First-principles data

4H-SiC, Au incorporated on the Si sublattice, 4H polytype, hexagonal (h) Si site, neutral, 3 unpaired electrons / HSE06 (remark: from a small supercell, whose images affect the defect strongly) / interatomic separation r(Au-C) for the 3 C atoms closest to Au: 2.11 Å / spring constant along the Au–C axis for each of the 3 nearest C atoms: 7.3 eV/Å² / 4th shortest Au–C interatomic distance: 2.12 Å / Au–C stretching force constant for the 4th nearest C atom: 6.4 eV/Å²